Calculated properties

We ran r2SCAN+D3(BJ) on Y₂GeCl₂ (space group R-3m) and found that its formation energy is -2.0 eV/atom.
We ran GW (G0W0 from r2SCAN) on a (11-20) slab of lithium nitride LiN₃ (space group R-3m) (8.1 Å slab) (remark: doubtful) and found that its calculated band gap is 7.8 eV.